{"compound": "hexagonal La2O3", "system": "Co_{La}, spin-polarized, total moment 2 μB at charge state -2 and 1 μB at charge state -3", "method": "HSE06 hybrid DFT", "remark": "it has rearranged away from the named sites; a lower electronic state was found; the host also self-traps holes; such energies were too low in their lab check", "vertical photoluminescence energy for hole capture at charge -3 [eV]": 3.84}
{"compound": "the gas-phase insertion MoOCl4 + GeH2 → MoO(GeH2Cl)Cl3", "method": "ωB97X-D3(BJ)", "R_Mo–Cl (reacting bond in reactant 1) [Å]": 2.27, "Mo-Cl Mayer BO (reacting bond, reactant 1)": 1.09, "Hirshfeld atomic charge on molybdenum in reactant 1 [e]": 0.82}
{"compound": "In-Ga-Zn oxide (amorphous, 1:3:6 metal atomic ratio)", "system": "nearest metal to an H on metal at an O vacancy holding one H (charge +1)", "method": "LAK on r2SCAN geometries", "remark": "such values missed their lab check; a learned potential made the glass; some sites include a lasting rearrangement of the glass", "arithmetic mean of the unsigned ⁶⁷Zn quadrupole couplings C_Q (eQV_zz/h) at 9 such zinc sites [MHz]": 25.1, "minimum magnitude of the ⁶⁷Zn quadrupolar coupling constant C_Q over 9 sites where that atom is Zn [MHz]": 13.6, "max abs(C_Q) of ⁶⁷Zn over 9 sites where the atom is Zn [MHz]": 58.9, "standard deviation (1σ) of the magnitude of the ⁶⁷Zn quadrupolar coupling constant C_Q over 9 Zn sites [MHz]": 14.1, "magnitude of the ⁷¹Ga quadrupole coupling constant C_Q, averaged over 13 sites where the metal is Ga [MHz]": 16.1, "magnitude of the weakest ⁷¹Ga NMR quadrupolar coupling C_Q among 13 such Ga sites [MHz]": 7.7}
{"compound": "pristine surface of amorphous Al2O3", "system": "surface O atom (bonded to 2 Al, and to In of the adsorbate; 0.5 Å below the adsorbate-free surface's top heavy atom) beside intact adsorbed InMe3, adsorbate coverage of 0.90 per nm²", "method": "r2SCAN on r2SCAN+rVV10 geometries", "remark": "one small patch, and a learned potential made the glass; partly dissociated, with a bond stretched by over 18%; at best metastable, as a reacted form is lower", "ground-state q_Bader(O) [e]": -1.58, "final-state partial charge on O from Bader analysis, including the charge of the core hole [e]": -0.92}
{"compound": "the transition state of the gas-phase protolysis Ti(OH)3F + H2O → Ti(OH)4 + HF", "system": "singlet path", "method": "ωB97X-D3(BJ)", "forming H–F bond length [Å]": 1.15, "MBO of the forming H–F bond": 0.47}
{"compound": "gaseous Mo(NCMe)", "system": "name: (acetonitrile)molybdenum", "method": "binary-encounter-Bethe (BEB) theory on G0W0 levels//ωB97X-D3(BJ)", "remark": "not checked against measurements", "σ_ion (total, electron impact, 8 eV) [Å²]": 0.256, "σ_ion (total, electron impact, 10 eV) [Å²]": 1.45, "σ_ion (total, electron impact, 12 eV) [Å²]": 2.65, "σ_ion (total, electron impact, 15 eV) [Å²]": 4.63, "σ_ion (total, electron impact, 20 eV) [Å²]": 7.78, "σ_ion (total, electron impact, 30 eV) [Å²]": 11.6}
{"compound": "bare (110) surface of NiAl", "system": "ordered monolayer of the amine C10H6F17N (R-NH2 → RNH2*, R = 1H,1H,2H,2H-perfluorodecyl), molecular coverage 2.89 nm⁻², 1 per periodic cell", "method": "r2SCAN+rVV10 on rev-vdW-DF2 geometries", "remark": "this kind of calculation missed its lab check; such changes were mostly too negative", "work function change upon coating [eV]": -0.95}
{"compound": "ZrC", "space_group": "Fm-3m, no. 225", "system": "under [111] uniaxial tensile stress", "method": "RPBE", "remark": "past the first instability in r2SCAN", "tensile stress (true) at 32.5% extension [GPa]": 71.2, "tensile stress (true) at 35% extension [GPa]": 71.7, "tensile stress (true) at 37.5% extension [GPa]": 71.3, "tensile stress (true) at 40% extension [GPa]": 69.5}
{"compound": "bare (110) surface of RuO2", "system": "ordered monolayer of the alcohol C12H26O (R-OH → RO* + H*, R = dodecyl, H* on a surface anion), molecular coverage 2.55 nm⁻², 1 per periodic cell", "method": "optB88-vdW on rev-vdW-DF2 geometries", "remark": "this kind of calculation missed its lab check; r2SCAN+rVV10's magnetism here may be an artefact; such changes were mostly too negative; noisy by about 0.05 eV; without spin, though the layer may be magnetic", "work function change upon coating [eV]": -0.82}
{"compound": "Mo", "space_group": "Im-3m", "system": "ordered alloy with Si on 1 of 16 Mo sites, neutral Mo15Si cell of symmetry Pm-3m, in tension along [100], other stresses relaxed", "method": "r2SCAN meta-GGA", "[010] lateral strain at a longitudinal tensile strain of 15% [%]": -4.6}
{"compound": "monoclinic HfO2", "system": "Ba_{Hf}–H_{i}, charge 0, spin 1/2, about C1 symmetry, nucleus: Hf with 8 O at 2.04 to 2.88 Å, 2.15 Å from the atom with the most spin", "method": "r2SCAN on HSE06 geometries", "remark": "this charge is never the stable one", "atomic spin population (Voronoi partitioning) [electrons]": -0.007}
{"compound": "monoclinic (P21/c) HfO2 with Ba on 6.25% of the cation sites and W on 6.25% of the cation sites", "system": "stress-free, one quasi-random Hf28Ba2W2O64 cell", "method": "r2SCAN+rVV10", "remark": "not checked against measurements", "smallest of the three pseudocubic lattice parameters [Å]": 5.166, "intermediate-length cell edge in the pseudocubic setting [Å]": 5.173, "longest cell edge in the pseudocubic setting [Å]": 5.387}
{"compound": "HfZrO4", "space_group": "Pc, no. 7", "system": "N_{O}–Sr_{Hf}, spin-1/2 center of approximate C1 symmetry in the +2 charge state, on the O site bonded to 2 Hf and 1 Zr (mean bond length 2.11 Å), polar o-phase, Hf and Zr ordered on alternate (001) planes", "method": "HSE06 hybrid DFT", "integrated spin density summed over all Hf sites [electrons]": 0.00, "integrated spin density summed over all N sites [electrons]": 0.57, "integrated spin density summed over all O sites [electrons]": 0.39, "integrated spin density summed over all Sr sites [electrons]": 0.00, "integrated spin density summed over all Zr sites [electrons]": 0.03}
{"compound": "GaSb (F-43m) with Al on 3.12% of the Ga sites (5.5×10²⁰ cm⁻³)", "system": "periodic array of neutral dopants, at the undoped r2SCAN+rVV10 lattice, site symmetry -43m", "method": "r2SCAN meta-GGA", "remark": "not checked against measurements", "mean nearest-neighbour distance of aluminum [Å]": 2.655, "Al off-centering distance [Å]": 0.00, "avg. NN bond length of the replaced host atom (undoped) [Å]": 2.643}
{"compound": "β-Si3N4(0001) with surface densities of 6.0 nm⁻² for NH2 and 6.0 nm⁻² for NH", "system": "band of the N-H stretch of weakly hydrogen-bonded NH bonded to Hf and Si (one mode per cell) at the reacting site after the step N-Hf(NH2)(NEtMe)2* + NH3 → N-Hf(NH2)2(NEtMe)* + HNEtMe (earlier: Hf(NEtMe)4 binds at N-H and loses NEtMe as HNEtMe, then NH3 replaces the grafted group's NEtMe with NH2, releasing HNEtMe), supercell cross-section 1.5 nm²", "method": "DFT (PBEsol)", "remark": "such values missed their lab check in r2SCAN+rVV10; the product may have lower forms", "wave number (harmonic) [1/cm]": 3425}
{"compound": "gas-phase reaction AlMeCl2(OMe2) → AlMeCl2 + Me2O", "method": "a collision-limit estimate on PBE0-D3(BJ)", "remark": "not checked against measurements", "log10 of an upper bound on the high-pressure rate constant in s⁻¹ at 200 °C": 6.3, "log10 of an upper bound on the high-pressure rate constant in s⁻¹ at 300 °C": 8.4, "log10 of an upper bound on the high-pressure rate constant in s⁻¹ at 400 °C": 9.8}
{"compound": "ferroelectric LiNbO3", "system": "Re_{Nb}", "method": "G0W0 from r2SCAN + r2SCAN relaxation energies", "remark": "spin-orbit coupling matters here, and is left out; less sure for a partly filled d or f shell; a charge may not be stable; the host's gap is unsure; not converged with the cell's size; not checked against measurements", "(2+/+) defect level above the top of the valence band [eV]": 2.98}
{"compound": "V_O with added N near the a-SiO2/a-InGaZnO4 interface", "system": "d_int = 1.2 Å (in a-InGaZnO4, from interface #2)", "method": "HISS", "remark": "one site in one model; includes a wider rearrangement of the stack; a lower structure may be missing; an unsure charge correction; not checked against measurements", "binding energy of N relative to a free N atom (positive if bound), Fermi level at the VBM of amorphous InGaZnO4 [eV]": 9.60}
{"compound": "α-cristobalite SiO2(101) at a hydroxyl coverage of 4.9 nm⁻² (one OH per silanol Si)", "system": "reaction O-Zr(NEtMe)3* + H → O-Zr(NEtMe)2(NMeCHMe)* + H2 (hydrogen abstraction by a radical; following O-H* + Zr(NEtMe)4 → O-Zr(NEtMe)3* + HNEtMe; the grafted Zr is bonded to one O and one OH of the surface), slab area 1.63 nm² per cell", "method": "r2SCAN+rVV10", "remark": "the saddle may be that of another motion", "outward dipole change Δμ per cell (TS − initial surface) [e Å]": -0.06}
{"compound": "gas-phase dissociative electron attachment e⁻ + SbCl2(NEt2) → SbCl(NEt2) + Cl⁻", "method": "ωB97M-V//ωB97X-D3(BJ)", "remark": "not checked against measurements", "thermochemical reaction threshold ΔE(0 K) [eV]": -0.11}
{"compound": "the aqueous cleavage of the Si-H bond of SiH(OH)2-H by HF", "system": "3 further explicit waters, etchant at 1 mol/L, associative path", "method": "ωB97M-V/SMD//B3LYP-D4", "remark": "this method missed its lab check; the change with temperature is unreliable", "Gibbs energy of activation at 80 °C taken as the largest increase from the reactants or any preceding minimum [kJ mol⁻¹]": 76.6, "decadic logarithm of the Eyring–Polanyi rate per bond in s⁻¹ at 80 °C with etchant at 1 mol dm⁻³": 1.5}
{"compound": "Ge(111), with one H on each top Ge atom", "system": "etch step (*Ge)GeH2(OH) + HCl(g) → *GeH + GeH2Cl(OH)(g) (HCl breaking the last Ge-Ge back bond), 1.25 nm² cell", "method": "r2SCAN+rVV10", "Ge-Cl distance at the transition state (a bond that the reaction forms) [Å]": 2.75, "Ge-H distance at the transition state (a bond that the reaction forms) [Å]": 1.81, "scissile Cl–H bond length in the transition structure [Å]": 1.86, "scissile Ge–Ge bond length in the transition-state geometry [Å]": 2.83, "transition-state imaginary frequency ν‡ (lower limit) [1/cm]": 603}
{"compound": "InAs", "space_group": "F-43m", "system": "under a constant hydrostatic pressure of 8 GPa, in tension along [100], other stresses relaxed, stress and strain counted from the hydrostatic state", "method": "HSE06 on r2SCAN geometries", "remark": "past the first instability in r2SCAN; on a coarse k-mesh that may miss the band edges", "Eg at σ_max(r2SCAN) [eV]": 0.00}
{"compound": "(0001) face of ruthenium with 25% of its hcp hollows filled by oxygen in a 2×2 superstructure", "system": "Cl atom (in Cl4W; bonded to W, and to 2 Ru of the surface; Cl-W 2.57 Å, Cl-surface Ru 2.51 to 2.62 Å) of reacted WCl6 (split into Cl4W (on O and Ru) and 2 × Cl (on Ru)), adsorbate coverage of 0.99 per nm²", "method": "r2SCAN ΔSCF on r2SCAN+rVV10 geometries", "remark": "its lab check passed, but had no case like this; other products may be lower", "Cl 2p3/2 binding energy (referenced to the Fermi level, calibrated to one measured line) [eV]": 198.92}